{"compound": "conversion of CH3COOH and SiF2(OSiH3)2 to SiF2(OSiH3)(OC(O)(CH3)) and SiH3(OH) in aqueous medium", "system": "undissociated molecules at 1 mol/L in pure water, no explicit solvent", "method": "ωB97M-V/SMD//B3LYP-D4", "remark": "checked against only a few measurements", "Gibbs free energy change for the reaction at 25 °C [kJ/mol]": 39.8, "reaction electronic energy [kJ/mol]": 38.0}
{"compound": "the reaction AlBr2I* → AlBr2* + I* on Al-terminated Al3Ti(110)", "method": "harmonic transition-state theory on optB88-vdW//rev-vdW-DF2", "remark": "the same calculation in rev-vdW-DF2 missed its lab check on barriers; no saddle was found on the path", "log10 kf(200 °C) in s⁻¹": 12.6, "log10 kf(300 °C) in s⁻¹": 12.8, "log10 kf(400 °C) in s⁻¹": 12.9, "log10 of the reverse rate constant in s⁻¹ at 300 °C, per site at unit coverages": 12.6, "log10 of the reaction probability per gas-surface collision at 300 °C": 0.0}
{"compound": "fluorinated monoclinic HfO2(-111), with 18.3 F per nm²", "system": "surface Hf atom (bonded to 3 O and 4 F, and to O of the adsorbate; 2.1 Å below the adsorbate-free surface's top heavy atom) beside intact adsorbed MoO2Cl2, coverage 0.76 per nm²", "method": "r²SCAN ΔSCF on r²SCAN+rVV10 geometries", "remark": "its lab check passed, but had no case like this; the surface is metastable, as it has a lower form; its calibration, in a metal, may not carry over; a bond of the surface opens; less sure for a transition metal in a compound", "Hf 4f7/2 XPS binding energy referred to the vacuum level of the surface before adsorption and calibrated to a single measured peak [eV]": 24.72}
{"compound": "gas-phase reaction Hf(N(CH3)2)4 + cyclo[NHSiH2NHSiH2] → Hf(NHSiH2NHSiH2N(CH3)2)(N(CH3)2)3", "system": "second reactant: a molecular model of a silazane ring of two Si; surface modeled: silicon nitride", "method": "PW6B95-D3(BJ)//ωB97X-D3(BJ)", "remark": "not checked against measurements; the new group bends back onto the metal, which a surface may not allow; a structure keeps a stray imaginary mode; the bond is only partly broken in the product", "298 K reaction enthalpy [kJ/mol]": -130.4}
{"compound": "quartz (silica)", "space_group": "P3_221", "system": "As at the Si position next to Mg at the Si position, charge 0, spin 1/2, about C1 symmetry, nucleus: Si with 4 O at 1.61 to 1.63 Å, 3.77 Å from the atom with the most spin", "method": "DD-PBE0 on HSE06 geometries", "remark": "HSE06, which gave the structure, may spread the hole too far; the isotropic part lacks core polarization", "²⁹Si isotropic hyperfine coupling constant [MHz]": 12.6, "²⁹Si anisotropic HFCC A_aniso (A∥ = A_iso + 2A_aniso) [MHz]": -1.18}
{"compound": "gallium nitride", "system": "Rh at the Ga position, in its lowest form at each charge", "method": "DD-r²SCAN", "remark": "not checked against measurements", "minimum principal component of the elastic dipole tensor for q = 0 (positive = expansive) [eV]": 0.4, "intermediate principal elastic dipole component, charge 0 (sign convention: positive = expansive) [eV]": 8.1, "highest principal component of the elastic dipole tensor, P_max (charge state 0, positive for expansion of the host) [eV]": 8.1}
{"compound": "Ga+Nb co-substituted Hf0.5Zr0.5O2 with the tetragonal P42/nmc structure (cation-site fractions: 12.5% Ga, 12.5% Nb)", "system": "stress-free, one quasi-random Hf12Zr12Ga4Nb4O64 cell", "method": "r²SCAN+rVV10", "remark": "the tetragonal cell is distorted, and is tetragonal only on average", "average Bader charge per Ga atom [e]": 2.01, "average Bader charge per Hf atom [e]": 2.73, "average Bader charge per Zr atom [e]": 2.69, "average Bader charge per Nb atom [e]": 2.87, "average Bader charge per O atom [e]": -1.32}
{"compound": "aqueous oxidation of the Si-Si bond of SiH3-SiH3 (a cluster model of silicon) by HO2⁻", "system": "3 further explicit waters, etchant at 1 mol/L, an alternative to the lowest path found, multistep oxidation", "method": "LC-ωPBE-D3(BJ)/SMD//B3LYP-D4", "remark": "this method missed its lab check", "Gibbs energy of activation at 25 °C taken as the largest increase from the reactants or any preceding minimum [kJ/mol]": 84.7}
{"compound": "tetragonal (P42/nmc) Hf0.5Zr0.5O2 doped with 6.25 at.% Ge (cation basis)", "system": "clamped to the polar phase's (111) plane at +1% biaxial strain, in its own lowest orientation, one quasi-random Hf15Zr15Ge2O64 cell", "method": "DFT-r2SCAN", "remark": "not checked against measurements; the tetragonal cell is distorted, and is tetragonal only on average", "⟨ε∞⟩": 4.81}
{"compound": "the gas-phase reaction IrI4 → IrI3 + I", "method": "ωB97M(2)//PBE0-D3(BJ)", "remark": "not checked against measurements; a ground state's spin is unsure", "bond dissociation enthalpy at 298 K [kJ/mol]": 171.3}
{"compound": "amorphous Al2O3 with 7.2 OH groups/nm²", "system": "C atom (bonded to H and 2 C, and to Al of the surface) of intact adsorbed MgCp2, coverage 0.90 per nm²", "method": "PBEsol ΔSCF on r²SCAN+rVV10 geometries", "remark": "not checked against measurements; one small patch, and a learned potential made the glass; the surface is metastable, as it has a lower form; partly dissociated, with a bond stretched by over 18%; a bond of the surface opens", "C 1s XPS chemical shift vs. C bonded to H, 2 C and Mg in gaseous Cp2Mg [eV]": -1.60}
{"compound": "amorphous InGaZnO4 (cooled at 3 K/ps)", "system": "O atom (bonded to 1 In and 2 Ga at 1.85 to 2.10 Å), defect-free, quenched sample 2", "method": "HSE06 on r²SCAN geometries", "remark": "such values missed their lab check; a learned potential made the glass", "¹⁷O C_Q [MHz]": 6.25}
{"compound": "bare W(110)", "system": "reaction iPrOH → OiPr* + H* (by O-H scission; iPrOH = isopropanol), 1.13 nm² cell", "method": "r²SCAN+rVV10", "remark": "not checked against measurements", "energy change from isolated reactants to adsorbed products, surface annealed [eV]": -2.91}
{"compound": "clean (111) facet of Cu", "system": "reaction [C2H5O]* + Hf(MeCp)2Me(OMe) → Me* + [C2H5O]Hf(MeCp)2(OMe) (Hf(MeCp)2Me(OMe) = methoxo(methyl)bis(methylcyclopentadienyl)hafnium) at a full inhibitor layer of ethanol (bound by EtOH → C2H5O* + ½ H2; 4.7 per nm²), less one molecule per cell,, 1.48 nm² cell", "method": "r²SCAN+rVV10", "remark": "an unconfirmed saddle", "reacting Hf-O distance at the transition state [Å]": 2.62, "reacting Hf-C distance at the transition state [Å]": 2.36, "reacting C-Cu distance at the transition state [Å]": 2.42}
{"compound": "attack of OH⁻, accompanied by N(CH3)4⁺, that cleaves the Si–O bond of Si(OSiH3)(OH)2-OSiH3 (a molecular model of SiO2) in water", "system": "3 further explicit waters, etchant at 1 mol/L, its parts already together, associative path", "method": "PBE0-D3(BJ)/SMD//B3LYP-D4", "remark": "this method missed its lab check; the change with temperature is unreliable", "common logarithm of the transition-state theory (TST) rate per bond per second with 1 molar pre-associated etchant at 80 °C": 3.2}
{"compound": "freestanding Hf0.5Zr0.5O2 membrane with (001) faces and 6 cation layers, derived from the antipolar orthorhombic Pbca polymorph", "system": "indexed on a 10.0 × 5.2 × 5.1 Å cell, Hf and Zr in alternate planes, with 2 H2O taken up on each face per 53 Å² cell", "method": "r²SCAN+rVV10", "remark": "not checked against measurements", "mean surface M–(μ_1-OH) distance [Å]": 2.02, "mean QTAIM charge of surface OH with 1 nearest-neighbour cation [e]": -0.68, "average bond length of surface OH bridging 2 metal atoms [Å]": 2.20, "average Bader charge on surface OH groups coordinated to 2 metal atoms [e]": -0.69}
{"compound": "gaseous WO2Br", "system": "name: bromodioxotungsten", "method": "CCSD(T)//ωB97X-D3(BJ)", "remark": "not checked against measurements", "first vertical ionization energy [eV]": 9.75, "adiabatic ionization energy [eV]": 9.28, "EA_vert [eV]": 2.40, "adiabatic EA [eV]": 2.62, "vertical detachment energy (VDE) of the anion [eV]": 2.66}
{"compound": "single Cu atom adsorbed at the B step edge (triangular microfacet) of Rh(111)", "method": "DFT-PBEsol", "energy change on moving from the terrace to the foot of the step [eV]": -0.721}
{"compound": "amorphous In-Ga-Zn oxide (In:Ga:Zn = 2:1:1)", "system": "In atom (bonded to 6 O; 3.75 Å from the defect) at interstitial H (charge -1; as H on metal; nearest metals Ga at 1.5 Å, In at 2.3 Å, In at 2.9 Å, In at 3.1 Å and In at 3.3 Å)", "method": "DFT-r2SCAN", "remark": "not checked against measurements; a learned potential made the glass; usually not the lowest form at this charge; includes a lasting rearrangement of the glass; without the cell's charged background, about 0.2 eV higher per unit of positive charge; with the core hole its sign may differ", "initial-state contribution to the In 1s binding energy shift from the average over In atoms in the defect-free film [eV]": 0.59, "initial-state indium 1s core-electron binding energy minus that of the same atom without the defect [eV]": 0.20}
{"compound": "monoclinic (P21/c) HfO2 with Sm on 12.5% of the cation sites and compensating vacancies on 3.12% of the O sites", "system": "stress-free, one quasi-random Hf28Sm4O62 cell", "method": "r²SCAN+rVV10", "remark": "not checked against measurements", "relative energy with respect to the ferroelectric Pca2_1 phase [meV per formula unit]": -14.0}
{"compound": "aqueous GeH3-SnH3 + HF reaction (Ge–Sn cleavage, GeSn cluster model)", "system": "3 further explicit waters, etchant at 1 mol/L, direct path with no adduct", "method": "ωB97M-V/C-PCM//B3LYP-D4", "remark": "this method missed its lab check", "Gibbs energy of activation at 25 °C taken as the largest increase from the reactants or any preceding minimum [kJ/mol]": 154.3, "log₁₀(k_TST/s⁻¹) per bond (25 °C, [etchant] = 1 M)": -14.2}
{"compound": "4H-silicon carbide", "system": "Ti at the Si position next to a Si vacancy defect, 4H polytype, charge -3, spin 1/2, on the hexagonal site of Si and the quasi-cubic site of Si, about C1 symmetry, nucleus: Si with 4 C at 1.83 to 1.91 Å, 1.83 Å from the atom with the most spin, the higher in isotropic coupling's size of 2 such", "method": "r²SCAN on HSE06 geometries", "remark": "the isotropic part lacks core polarization", "²⁹Si isotropic hyperfine coupling constant [MHz]": 32.6, "²⁹Si anisotropic HFCC A_aniso (A∥ = A_iso + 2A_aniso) [MHz]": 0.79}
{"compound": "W on In's site near the interface of amorphous Al2O3 on amorphous In3GaZn2O8", "system": "6.5 Å into the amorphous In3GaZn2O8 from interface 1", "method": "TASK", "remark": "one site in one model; the glass itself may hold the carrier; the same calculation in HSE06 missed its lab check", "+3/+2 CTL referenced to the VBM of amorphous In3GaZn2O8 [eV]": 1.77}
{"compound": "gas-phase reaction Ge(NMe2)3(OiPr) → Ge(NMe2)2(OiPr) + NMe2", "method": "a collision-limit estimate on r²SCAN-D4//PBE0-D3(BJ)", "remark": "not checked against measurements", "maximum possible log10 k∞ at 200 °C, k∞ in s⁻¹": -8.6, "maximum possible log10 k∞ at 300 °C, k∞ in s⁻¹": -3.5, "maximum possible log10 k∞ at 400 °C, k∞ in s⁻¹": 0.1}
{"compound": "Ge(001) surface with a 2×1 surface unit cell and H termination", "system": "reaction H* + H* → H2(g) (recombinative desorption; both atoms leave one Ge atom) with both atoms from the first of two neighbouring top atoms that aren't dimerised (GeH-H and GeH-H), 2.56 nm² cell", "method": "HSE06-D3(BJ)//r²SCAN+rVV10", "remark": "r2SCAN+rVV10 missed its lab check on barriers", "activation barrier [eV]": 1.73, "reverse reaction barrier relative to the adsorbed product state [eV]": 0.74}
{"compound": "fluorite-type CoSi2", "space_group": "Fm-3m", "system": "Ru on Co's site next to a vacancy of Co, in the lowest form on its migration path", "method": "DFT-r2SCAN", "remark": "a rival form or path lies close; not checked against measurements", "relaxation volume [Å3]": 1.7}
{"compound": "SiO2/4H-SiC structure (polar faces) after nitridation", "system": "O atom (bonded to 1 H at 0.97 Å and 1 Si at 1.60 Å with an angle of 125°; bonded to the added H; 1.2 Å into the amorphous SiO2 from the interface at the C face (000-1) of 4H-SiC) at interstitial H (charge 0; spin moment 1 μB; 1.0 Å into the amorphous SiO2 from the interface at the C face (000-1) of 4H-SiC) in a stack", "method": "PBEsol ΔSCF on HSE06 geometries", "remark": "atoms' shifts narrowly missed their lab check; one small model of the interface; the mean of any spin-split line; the H stays a proton, with its electrons on the stack's own atoms", "O 1s chemical shift relative to the same atom in the absence of the defect [eV]": -0.14}
{"compound": "non-crystalline In2O3", "system": "O atom (bonded to 3 In; 2.98 Å from the defect) at an O vacancy holding two H (charge +2; as one H on metal and a hydroxyl; the missing O was bonded to 4 In; nearest metals In at 2.0 Å, In at 2.1 Å, In at 2.7 Å, In at 2.8 Å and In at 3.8 Å)", "method": "HSE06 on r²SCAN geometries", "remark": "such values missed their lab check; a learned potential made the glass", "¹⁷O C_Q [MHz]": 5.51}
{"compound": "gas-phase dissociation MoCl(PMe3) → MoCl + PMe3", "method": "CCSD(T)//ωB97X-D3(BJ)", "remark": "not checked against measurements", "ΔE_diss(0 K) [eV]": 1.72}
{"compound": "glassy Al3O3N", "system": "one H2 molecule, at one cell's bottleneck, in a ring of 4 Al and 4 O atoms, centred 1.89 Å from the nearest atom of the undisturbed glass, closest contact H to O 1.96 Å", "method": "r²SCAN+rVV10", "remark": "not checked against measurements; a learned potential made the glass; bonds of the glass change; for the intact gas, which may also react with the glass", "bottleneck energy of the easiest permeation path through the glass, relative to the permeant in vacuum [eV]": 2.42, "Ea for diffusion (highest transition state on the easiest route through the glass vs. the most stable site) [eV]": 2.09, "zero-point energy correction to the permeation barrier [eV]": 0.25}
{"compound": "amorphous In-Ga-Zn oxide (In:Ga:Zn = 4:2:3)", "system": "In atom (bonded to 4 O; 3.08 Å from the defect) at an O vacancy holding two H (charge +2; as one H on metal and a hydroxyl; the missing O was bonded to 1 In, 1 Ga and 2 Zn; nearest metals Ga at 1.8 Å, Zn at 2.1 Å, In at 2.5 Å, Zn at 2.9 Å and Zn at 3.5 Å)", "method": "LAK on r²SCAN geometries", "remark": "such values missed their lab check, which had only other elements; a learned potential made the glass", "¹¹⁵In quadrupolar coupling constant C_Q [MHz]": 355}
{"compound": "N vacancy with added F near the interface of pseudomorphic Al0.25Ga0.75N on GaN(0001)", "system": "1.6 Å into the GaN from interface 1, the Ga face, (0001), of GaN against Al0.25Ga0.75N", "method": "DFT-r2SCAN", "remark": "one site in one model; not checked against measurements", "binding energy of F relative to a free F atom (positive if bound), charge state +2 before and after binding [eV]": 6.45, "binding energy of F relative to a free F atom (positive if bound), charge state +1 before and after binding [eV]": 4.04, "binding energy of F relative to a free F atom (positive if bound), charge state 0 before and after binding [eV]": 4.57, "energy cost of removing the bound F as a free atom with the Fermi energy at the valence band edge Ev of GaN [eV]": 6.33, "binding energy with respect to free atomic fluorine for a mid-gap Fermi level in GaN (positive means favourable) [eV]": 5.15, "binding energy relative to an isolated F atom with the Fermi level at the conduction band minimum of GaN (positive = bound) [eV]": 4.52}